Within HSE06@PBE, a (001)-oriented film of ZnF2 (zinc fluoride) (~8 Å thick) is found to have an electron affinity (EA) of 3.56 eV.